First-principles data

[rev-vdW-DF2] rhodium (111) surface with adsorbed NH, 1.01 nm² cell: work function for an areal density of 1.0 adsorbates per nm² = 5.10 eV, average Bader charge per adsorbate at a coverage of 1.0 nm⁻² = -0.49 e, work function for an areal density of 4.0 adsorbates per nm² = 4.18 eV, average Bader charge per adsorbate at a coverage of 4.0 nm⁻² = -0.51 e, work function for an areal density of 6.0 adsorbates per nm² = 3.56 eV, average Bader charge per adsorbate at a coverage of 6.0 nm⁻² = -0.52 e
[rev-vdW-DF2] adlayer of tmm on Ru(10-11), 0.93 nm² cell, tmm: trimethylenemethane: work function for an areal density of 1.1 adsorbates per nm² = 4.50 eV, average Bader charge per adsorbate at a coverage of 1.1 nm⁻² = -0.52 e, work function for an areal density of 2.2 adsorbates per nm² = 4.03 eV, average Bader charge per adsorbate at a coverage of 2.2 nm⁻² = -0.59 e, work function for an areal density of 3.2 adsorbates per nm² = 3.92 eV, average Bader charge per adsorbate at a coverage of 3.2 nm⁻² = -0.57 e
[r2SCAN+rVV10] clean Cu(100) surface after uptake of 1.0 Cl atoms/nm², 1.01 nm² cell (remark: this method missed its lab check on level shifts): Φ = 4.68 eV, work function shift with respect to the unmodified surface = 0.09 eV
[r2SCAN] AlIr (space group Pm-3m), free-standing 0.21 nm thick (110) film, 1 atomic layer (remark: this method missed its lab check on elements' work functions; magnetic here, unlike the bulk, perhaps spuriously): work function Φ = 5.22 eV
[RPBE//r2SCAN+rVV10] clean Mo(110) surface after uptake of 4.8 Br atoms/nm², 0.84 nm² cell (remark: r2SCAN+rVV10 missed its lab check on level shifts): Φ = 4.20 eV, work function shift with respect to the unmodified surface = -0.18 eV
[rev-vdW-DF2] NO adsorbate layer on the mixed Ni–Si termination of NiSi(010) (axis convention b < a < c), 1.16 nm² cell: work function for an areal density of 0.9 adsorbates per nm² = 5.23 eV, average Bader charge per adsorbate at a coverage of 0.9 nm⁻² = -1.86 e, work function for an areal density of 3.5 adsorbates per nm² = 5.72 eV, average Bader charge per adsorbate at a coverage of 3.5 nm⁻² = -1.85 e, work function for an areal density of 4.3 adsorbates per nm² = 5.90 eV, average Bader charge per adsorbate at a coverage of 4.3 nm⁻² = -1.89 e
[rev-vdW-DF2] CN adlayer on Si-terminated TaSi2(10-12), 1.53 nm² cell: work function for an areal density of 0.7 adsorbates per nm² = 4.93 eV, average Bader charge per adsorbate at a coverage of 0.7 nm⁻² = -1.49 e, work function for an areal density of 2.6 adsorbates per nm² = 4.98 eV, average Bader charge per adsorbate at a coverage of 2.6 nm⁻² = -2.02 e, work function for an areal density of 3.9 adsorbates per nm² = 5.05 eV, average Bader charge per adsorbate at a coverage of 3.9 nm⁻² = -2.10 e
[rev-vdW-DF2//r2SCAN+rVV10] clean Al(111) surface after uptake of 7.3 S atoms/nm², 0.83 nm² cell (remark: a rebuilt layer, which a real surface needn't reach; r2SCAN+rVV10 missed its lab check on level shifts): Φ = 5.00 eV, work function shift with respect to the unmodified surface = 0.76 eV